Simulation summary

Within r2SCAN meta-GGA, Sc4RhAl12 (Im-3m, no. 229) is found to have a λ at the reflectance dip of 650 nm and a R at the reflectance dip of 56 %.

Mg4ZnSn (R-3m, no. 166) was studied in r2SCAN meta-GGA, where its λ at the reflectance dip equals 660 nm and its R at the reflectance dip equals 25 %.

YAg2Al (Fm-3m, no. 225) was studied in r2SCAN meta-GGA, where its λ at the reflectance dip equals 660 nm and its R at the reflectance dip equals 48 %.

Within r²SCAN+rVV10, Zr3Se2 (I4/mmm, no. 139) is found to have a λ at the reflectance dip of 450 nm and a R at the reflectance dip of 33 %.

TlVF2 (R-3m) was studied in r²SCAN+U+rVV10, where its λ at the reflectance dip equals 700 nm and its R at the reflectance dip equals 59 %.

BaPd3Te2 (C2/m) was studied in r2SCAN meta-GGA, where its λ at the reflectance dip equals 740 nm and its R at the reflectance dip equals 20 %.

BaMgAu2In (I-4m2, no. 119) was studied in r2SCAN meta-GGA, where its λ at the reflectance dip equals 480 nm and its R at the reflectance dip equals 45 %.

La5PtSe4 (I4/mmm, no. 139) was studied in r²SCAN+rVV10, where its λ at the reflectance dip equals 560 nm and its R at the reflectance dip equals 18 %.